r2SCAN+SOC predicts that an aluminum-for-gallium substitution (Al(Ga)) (8-fold site) in Ga₃RhCa [No. 107] (1 in 15) (remark: doubtful: it includes the strain energy of another functional's geometry) has a substitution energy of -0.17 eV.
HSE06 predicts that the (010) face of PdNb₃ [No. 65] (8.7 Å film) has a workfunction of 4.26 eV.